compound; symmetry; functional; states at the Fermi level per eV per atom of its element (V 3d); states at the Fermi level per eV per atom of its element (Mn 3d); states at the Fermi level per eV per atom of its element (Ru 4d)
V2MnRu; Fm-3m; DFT-r2SCAN; 0.76; 0.55; 0.59